{"compound": "glassy TiSi2O6", "system": "reaction Si-O + H2O → Si-OH + H-O of one molecule with one Si-O bond, attack at Si 4-fold coordinated by O, leaving O linked to 1 Si and 1 Ti with a 140° bond angle, one 1.64 Å bond chosen for low product energy", "method": "r2SCAN+rVV10", "remark": "not checked against measurements; a learned potential made the glass; other bonds change too; the search is unsure in glasses with a metal", "energy of the molecule beside the bond before it reacts (relative to the free gas and the empty glass) [eV]": -1.08}
{"compound": "silicon-rich amorphous SiN:H containing 13 at.% hydrogen (modeled as Si52N56H16)", "system": "reaction Si-N + HCl → Si-Cl + H-N of one molecule with one Si-N bond, single site chosen for low TS energy: bond length 1.76 Å, attacked Si bound to 3 N and 1 Si, leaving N bound to 3 Si, Si–N–Si angles of 106° and 117° to the reacting bond", "method": "rev-vdW-DF2 on r2SCAN+rVV10 geometries", "remark": "not checked against measurements; the glass is a bond-switching model", "energy of the molecule beside the bond before it reacts (relative to the free gas and the empty glass) [eV]": -0.38}
{"compound": "glassy HfAl2O5", "system": "reaction Hf-O + H2 → Hf-H + H-O of one molecule with one Hf-O bond, one site chosen for a low-lying TS, d(Hf–O) = 1.93 Å, ∠Hf–O–Hf = 150°, 7 O on the attacked Hf, 2 Hf on the leaving O", "method": "rev-vdW-DF2 on r2SCAN+rVV10 geometries", "remark": "not checked against measurements; a learned potential made the glass; the search is unsure in glasses with a metal", "energy of the molecule beside the bond before it reacts (relative to the free gas and the empty glass) [eV]": 0.62}
{"compound": "amorphous Ta2O5", "system": "reaction Ta-O + CH3OH → Ta-OCH3 + H-O of one molecule with one Ta-O bond, at one 1.9 Å bond picked for a low transition state, with the attacked Ta bonded to 6 O, and the leaving O to 2 Ta at an angle of 130° to the bond", "method": "rev-vdW-DF2 on r2SCAN+rVV10 geometries", "remark": "not checked against measurements; a learned potential made the glass; other bonds change too; the search is unsure in glasses with a metal", "energy of the molecule beside the bond before it reacts (relative to the free gas and the empty glass) [eV]": 0.01}
{"compound": "porous low-k organosilicate glass (SiCOH) with two methyl groups per three Si atoms (simulated as Si27C18O45H54)", "system": "reaction Si-CH3 + H2S → Si-SH + CH4 of one molecule with one Si-CH3 bond, at one 1.84 Å bond picked as typical, with the attacked Si bonded to O at 1.62, O at 1.62, O at 1.64 and C at 1.84 Å, and the leaving C to H at 1.09, H at 1.09, H at 1.09 and Si at 1.84 Å at angles of 111°, 111° and 111° to the bond", "method": "rev-vdW-DF2 on r2SCAN+rVV10 geometries", "remark": "not checked against measurements; the glass is a bond-switching model", "energy of the molecule beside the bond before it reacts (relative to the free gas and the empty glass) [eV]": -0.30}
{"compound": "glassy Si4O5N2", "system": "reaction Si-N + HCl → Si-Cl + H-N of one molecule with one Si-N bond, cleavage of one typical 1.73 Å bond between the attacked Si (bonded to 2 O, 2 N) and N (bonded to 3 Si, at 123° and 125° to the cleaved bond)", "method": "r2SCAN on r2SCAN+rVV10 geometries", "remark": "not checked against measurements; a learned potential made the glass", "energy of the molecule beside the bond before it reacts (relative to the free gas and the empty glass) [eV]": 0.74}